Calculated properties

* Y3ScAl8 [R3m]: r2SCAN meta-GGA (remark: metallic, and in good metals electrons carry most of the heat) B/G 1.25, longitudinal sound velocity 6.97 km/s, shear-wave speed cs 4.33 km/s, average sound velocity 4.77 km/s, Debye temperature 527 K, lower limit of lattice thermal conductivity 1.2 W/(m K)
* Sc3Au2In3 [P-62m]: r2SCAN meta-GGA average Bader volume of Sc 11.7 Å³, average Bader volume of Au 27.4 Å³, average Bader volume of In 26.3 Å³
* Al2CrS4 [Fd-3m]: r2SCAN meta-GGA partial DOS of Al 3p states at EF per eV and Al atom 0.028, partial DOS of Cr 3d states at EF per eV and Cr atom 1.78, partial DOS of S 3p states at EF per eV and S atom 0.26
* Cs2RbMnF6 [I4/m]: r²SCAN+U total magnetic moment per atom 0.40 μ_B/atom